SnGe2 (001) (I41/amd) (film thickness: 4.5 Å, termination: H) was studied in DFT-LDA, where its electron affinity equals 2.57 eV. Within HISS+SOC, Ga3As2Sb (110) (Cmc21) (4.0 Å thick film) is found to have an electron affinity of 3.44 eV. HgZn4SeTe4 (010) (Cm) (8.6 Å thick film) was studied in r2SCAN+rVV10, where its electron affinity equals 3.56 eV. Within HISS, InSiO3 (11-20) (P-31m) (4.8 Å thick film) is found to have an electron affinity of 4.01 eV.